Task: estimate the ωB97M-V//ωB97X-D3(BJ) result for the metathesis reaction IrCl(CO)3 + Si2H6 → IrH(CO)3 + SiH3SiH2Cl in the gas phase (remark: not checked against measurements).
Answer: relative enthalpy ΔH of the singlet TS in step 2 of 2 at 298 K (separated reactants as zero) 31.2 kJ/mol